Cl [Pbca, #61] (at 4 GPa) was studied in optB86b-vdW, where its calculated smallest direct gap equals 2.032 eV.
Ba₂Ca₂Cu₄BiSb₃ [Cm, #8] was studied in PET-MAD-S 1.6 (machine-learned potential), where its bulk elastic modulus equals 49 GPa.
Within HSE06+D3(BJ), Au₂N₂C₂SO [Pm, #6] (on the lattice of Ag2N2C2SO) (remark: doubtful) is found to have a harmonic mean of the directional hole effective masses of 0.978 mₑ.
Na3Mn2BiO6 [C2] (+2.25% biaxial strain in the (001) plane) was studied in HSE, where its calculated smallest direct gap equals 2.408 eV and its maximum local spin moment equals 3.769 μ_B.
Within GGA-PBEsol, Pt2NiSi3 [R3m] (-3% biaxial strain in the (11-20) plane) is found to have a volume per atom of 15.0 Å^3/atom.
Within r²SCAN, Pt2Li [Fd-3m] is found to have a mean density of states in a window of roughly ±0.2 eV centred on E_F of 0.364 states/eV per atom.
MgGeZnSe₃ [P3m1, #156] (at 1.5 GPa) was studied in HSE, where its dilatation ΔV/V equals -2.054 %.
SnGeSe₂ [Fd3̄m, #227] was studied in optB88-vdW (remark: doubtful: it includes the strain energy of another functional's geometry), where its energy relative to the R3̄m ordering equals 0.044 meV per atom.